First-principles data

Zr3N2O3 (space group Cmcm) (-0.5% uniaxial strain along [001]) was studied in GGA-PBE, where its calculated E$_{gap}$ equals 2.9 eV.

Sc$_2$AlN$_3$ (space group C2/c, monoclinic) was studied in GGA-PBEsol, where its calculated direct gap E$_g$,dir equals 1.493 eV.

In$_2$VPO$_8$ (space group Amm2, orthorhombic) (ε$_{biax}$ = +2.4% in the (001) plane) was studied in r²SCAN, where its calculated E$_{gap}$ equals 3.4 eV.

Nb$_2$MoRu$_9$ (space group P4/mmm, tetragonal) (under an applied pressure of 6 GPa) was studied in r²SCAN, where its density of electronic states g(E) within roughly 0.4 eV on either side of the Fermi level equals 0.965 states/eV per atom.